DFT results

Fr3KBr2Cl2 [Cmmm]; GGA-PBEsol; vt (polycrystal): 1.169 km s⁻¹; Debye temperature derived from elastic moduli: 111.0 K
Nb2VW9 [Immm]; PET-OMAD-S (machine-learned potential); vt (polycrystal): 2.445 km s⁻¹; Debye temperature derived from elastic moduli: 325.7 K
HfZrTiNi4As3P [Pm]; SevenNet-0 (machine-learned potential); vt (polycrystal): 2.257 km s⁻¹; Debye temperature derived from elastic moduli: 304.0 K
Y4SiPTeSe [P2/m]; PET-OMat-S (machine-learned potential); vt (polycrystal): 2.884 km s⁻¹; Debye temperature derived from elastic moduli: 324.0 K
Cs3RbBr4F4 [Amm2]; PET-MAD-S 1.6 (machine-learned potential); vt (polycrystal): 1.409 km s⁻¹; Debye temperature derived from elastic moduli: 151.2 K
WCu5PtNi [I4mm]; MACE-MPA-0 (machine-learned potential); vt (polycrystal): 2.196 km s⁻¹; Debye temperature derived from elastic moduli: 313.7 K
Mg5CdLa8Ge2 [I4/mmm]; PET-OMAD-S (machine-learned potential); vt (polycrystal): 1.582 km s⁻¹; Debye temperature derived from elastic moduli: 173.4 K
Rh2Cu3Ni3Pd4 [I4/mmm]; PET-OMat-S (machine-learned potential); vt (polycrystal): 2.458 km s⁻¹; Debye temperature derived from elastic moduli: 347.2 K
Ca2MnRe3O16 [Cm]; rVV10; vt (polycrystal): 1.793 km s⁻¹; Debye temperature derived from elastic moduli: 236.5 K
PdNiSi2 [P21/m]; GGA-PBEsol; vt (polycrystal): 3.299 km s⁻¹; Debye temperature derived from elastic moduli: 464.8 K
Hf6Ta2Si2GeC [C2]; r2SCAN meta-GGA; vt (polycrystal): 3.047 km s⁻¹; Debye temperature derived from elastic moduli: 389.9 K
Mn3FeCo4 [Pmm2]; MACE-MPA-0 (machine-learned potential); vt (polycrystal): 3.052 km s⁻¹; Debye temperature derived from elastic moduli: 459.7 K
TaWNb2Co6Al6 [I4mm]; PET-OMat-S (machine-learned potential); vt (polycrystal): 2.799 km s⁻¹; Debye temperature derived from elastic moduli: 387.8 K
Ag7AuSn [Imm2]; SevenNet-l3i5 (machine-learned potential); vt (polycrystal): 1.149 km s⁻¹; Debye temperature derived from elastic moduli: 146.3 K
CuAgHgSiS4 [I-4]; r2SCAN meta-GGA; vt (polycrystal): 2.048 km s⁻¹; Debye temperature derived from elastic moduli: 250.0 K
AgAu5Cu [Imm2]; GGA-PBEsol; vt (polycrystal): 1.237 km s⁻¹; Debye temperature derived from elastic moduli: 165.2 K
Ca3Y3P3TeS2 [Cm]; r2SCAN meta-GGA; vt (polycrystal): 3.492 km s⁻¹; Debye temperature derived from elastic moduli: 394.6 K
Fe5Ge [P-3m1]; GGA-PBEsol; vt (polycrystal): 2.971 km s⁻¹; Debye temperature derived from elastic moduli: 444.5 K
RuCoNiCu2Al5 [Amm2]; SevenNet-l3i5 (machine-learned potential); vt (polycrystal): 2.504 km s⁻¹; Debye temperature derived from elastic moduli: 361.1 K
Mg2CdHgZn4Te8 [Amm2]; MACE-MPA-0 (machine-learned potential); vt (polycrystal): 1.725 km s⁻¹; Debye temperature derived from elastic moduli: 179.9 K
Ba2SrCaP2O [Immm]; r2SCAN meta-GGA; vt (polycrystal): 2.821 km s⁻¹; Debye temperature derived from elastic moduli: 309.4 K
Rb2SSe2 [Cmc21]; GGA-PBEsol; vt (polycrystal): 1.463 km s⁻¹; Debye temperature derived from elastic moduli: 152.7 K
Ag4AlGaB2S8 [C2]; PET-OMAD-S (machine-learned potential); vt (polycrystal): 2.154 km s⁻¹; Debye temperature derived from elastic moduli: 275.3 K
V6TeSe [Pm-3]; r2SCAN meta-GGA; vt (polycrystal): 3.733 km s⁻¹; Debye temperature derived from elastic moduli: 514.8 K